[DFT (PBEsol)] Ir1 Mo1 in Pmma, no. 51: average DOS within approximately ±0.4 eV of the Fermi level = 0.662 states/eV per atom